Calculations on 2H-WS$_2$ (space group P63/mmc) doped with 2.3×10²¹ cm⁻³ niobium occupying 12.5% of the tungsten sites (layered bulk, neutral dopants in a periodic supercell, undoped r2SCAN+rVV10 lattice parameters, without SOC) with LAK on r2SCAN+rVV10 geometries (remark: not checked against measurements) yield a number of mobile holes per impurity atom of 1.

With TASK on r2SCAN geometries, we obtain for Si3Ge (P-4m2) with Ga on 12.5% of the Ge sites (1.5×10²¹ cm⁻³) (ordered alloy, periodic array of neutral dopants, at the undoped r2SCAN lattice, no spin-orbit coupling) (remark: not checked against measurements) a number of mobile holes per impurity atom of 1.

With LAK on r2SCAN+rVV10 geometries, we obtain for arsenic-doped 2H-MoS$_2$ (P63/mmc) at a doping level of 3.7×10²⁰ atoms/cm³ (1% S-site substitution) (layered bulk, neutral dopants in a periodic supercell, undoped r2SCAN+rVV10 lattice parameters, without SOC) (remark: not checked against measurements) a number of mobile holes per impurity atom of 1.

Calculations on Si$_3$Ge (space group P-4m2) in which Ga replaces 6.25% of the Ge atoms (7.5×10²⁰ cm⁻³) (non-SOC calculation, ordered alloy host at its undoped r2SCAN lattice constants, periodic neutral impurity array) with HSE06 on r2SCAN geometries (remark: not checked against measurements) yield a number of mobile holes per impurity atom of 1 and a calculated host bandgap before doping of 0.907 eV.

Calculations on Be-doped InP (F-43m, 3.1×10²⁰ cm⁻³, 1.56% of In sites substituted) (non-SOC calculation, ordered array of charge-neutral dopants, undoped r2SCAN+rVV10 cell parameters) with LAK on r2SCAN geometries (remark: not checked against measurements) yield a number of mobile holes per impurity atom of 1.

With LAK on r2SCAN geometries, we obtain for Al-doped 4H-SiC (P6₃mc, 3.0×10²¹ cm⁻³, 6.25% of Si sites substituted) (neutral dopant in a periodic supercell, hexagonal site with 4 C neighbors, undoped r2SCAN lattice parameters, 3m site symmetry, without SOC) (remark: not checked against measurements; another form is close in energy, and other methods may prefer it) a number of mobile holes per impurity atom of 1.

With HSE06 on r2SCAN geometries, we obtain for Ge-doped InAs (F-43m, 5.6×10²⁰ cm⁻³, 3.12% of As sites substituted) (non-SOC calculation, ordered array of charge-neutral dopants, undoped r2SCAN+rVV10 cell parameters) (remark: not checked against measurements) a number of mobile holes per impurity atom of 1 and a calculated host bandgap before doping of 0.385 eV.

With TASK on r2SCAN geometries, we obtain for Ga-doped SiGe (F-43m, 2.2×10²⁰ cm⁻³, 0.926% of Si sites substituted) (non-SOC calculation, ordered alloy host at its undoped r2SCAN lattice constants, periodic neutral impurity array) (remark: not checked against measurements) a number of mobile holes per impurity atom of 1.

Calculations on Tl-doped SiGe (F-43m, 3.7×10²⁰ cm⁻³, 1.56% of Ge sites substituted) (non-SOC calculation, ordered alloy host at its undoped r2SCAN lattice constants, periodic neutral impurity array) with LAK on r2SCAN geometries (remark: not checked against measurements) yield a number of mobile holes per impurity atom of 1.

Calculations on arsenic-doped 2H-WSe$_2$ (P63/mmc) at a doping level of 5.0×10²⁰ atoms/cm³ (1.56% Se-site substitution) (layered bulk, neutral dopants in a periodic supercell, undoped r2SCAN+rVV10 lattice parameters, without SOC) with r2SCAN on r2SCAN+rVV10 geometries (remark: not checked against measurements) yield a number of mobile holes per impurity atom of 1.

With r2SCAN on r2SCAN+rVV10 geometries, we obtain for tantalum-doped 2H-MoS$_2$ (P63/mmc) at a doping level of 7.7×10²⁰ atoms/cm³ (4.17% Mo-site substitution) (layered bulk, neutral dopants in a periodic supercell, undoped r2SCAN+rVV10 lattice parameters, without SOC) (remark: not checked against measurements) a number of mobile holes per impurity atom of 1.

Calculations on Si$_3$Ge (space group P-4m2) in which Al replaces 2.08% of the Si atoms (7.5×10²⁰ cm⁻³) (ordered alloy, periodic array of neutral dopants, site beside 2 Si and 2 Ge, at the undoped r2SCAN lattice, site symmetry mm2, no spin-orbit coupling) with LAK on r2SCAN geometries (remark: not checked against measurements; another form is close in energy, and other methods may prefer it) yield a number of mobile holes per impurity atom of 1.